Simulation summary

When HfFe2Pd5 [I4/mmm] is calculated with DFT-r2SCAN, the weight gain in the first step of sulfur uptake is 5.5 %.
When Sc2Mn3Co [Cmcm] is calculated with DFT-r2SCAN, the calculated band gap E_g is 0.00 eV.